Calculated properties

Calculations on Cr2AgSe4 in Fd-3m with r2SCAN yield an average on-site IFC (Ag) of 78 N/m, an average on-site IFC (Cr) of 135 N/m and an average on-site IFC (Se) of 121 N/m. With r2SCAN, we obtain for Mg2Ag2F7 in Fd-3m (remark: has imaginary modes; without LO-TO splitting) a highest-frequency Γ mode without LO–TO splitting of 521 cm-1. With HSE06 with spin–orbit coupling, we obtain for holes in ZrAsO4 in Cm a S (600 K, doping 1e+18 cm⁻³) of 771 μV/K, a S (600 K, doping 1e+19 cm⁻³) of 572 μV/K, a S (600 K, doping 1e+20 cm⁻³) of 374 μV/K and a S (600 K, doping 1e+21 cm⁻³) of 176 μV/K. With r2SCAN+U and HSE06, we obtain for WScSr2O6 in R-3 a low-frequency dielectric constant of 27.4. Calculations on Ag2InGaSe4 in I-4 with r2SCAN with spin–orbit coupling (remark: The undoped crystal's own electrons and holes change the coefficient by 10 μV/K or more up to 10¹⁸ per cm³ at 600 K and up to 10¹⁹ at 900 K, and the second set's often at heavier doping and lower temperature too. Those values, of which some even have their sign reversed, hang on the gap, and on giving electrons and holes the same relaxation time. r2SCAN usually makes a gap too narrow. HSE06 gives these bands a gap of 1.15 eV) yield an intrinsic thermopower at 600 K with a scattering rate proportional to the density of states of -491 μV/K and an intrinsic thermopower at 900 K with a scattering rate proportional to the density of states of -311 μV/K. Calculations on Cu2ZnSiSe4 in Pmn21 with r2SCAN yield a Frohlich mass (hole) of 0.74 m_e and an electron effective mass in the Fröhlich model of 0.14 m_e. With r2SCAN, we obtain for PtCs2F6 in P-3m1 a highest polar LO phonon frequency of 593 cm-1. With r2SCAN+rVV10, we obtain for Ca2Ba2SbAsO in I4mm an average phonon frequency of the Ba atoms of 84 cm-1, an average phonon frequency of the Ca atoms of 186 cm-1, an average phonon frequency of the Sb atoms of 103 cm-1, an average phonon frequency of the As atoms of 117 cm-1 and an average phonon frequency of the O atoms of 294 cm-1.